First-principles data

formula; system; theory; remark; log10 of the equilibrium fractional coverage by the intact molecule, ignoring reactions (250 °C)
amorphous HfO2 surface bearing 6.7 OH groups per nm²; "tetrakis(dimethylamido)hafnium adsorbed on a full inhibitor layer of HCOOH (bound by HCOOH + OH* → CHO2* + H2O; 6.7 per nm²), less one molecule per cell,, supercell area 1.19 nm², p_gas = 10 Pa"; transition-state theory on r2SCAN+rVV10; "not checked against measurements; one patch of a glass that a learned potential made; with estimated vibrations"; -8.4